DFT results

| Crystal | Symmetry | Theory | Mean atomic volume [Å³/atom] |
|---|---|---|---|
| YZn<sub>2</sub>Al<sub>2</sub> | #69 | LDA | 17.2 |